DFT results

LAK on r2SCAN geometries run on amorphous InGaZnO4 of low density (5.53 g/cm³), O atom (bonded to 1 In, 1 Ga and 1 Zn; 2.67 Å from the defect) at an O vacancy (charge +2; the missing O was bonded to 1 In and 2 Ga; nearest metals In at 2.1 Å, Ga at 2.6 Å, Ga at 2.6 Å, In at 3.3 Å and Zn at 3.4 Å) (remark: such values missed their lab check; a learned potential made the glass) finished: C_Q (e²qQ/h) of ¹⁷O = 4.77 MHz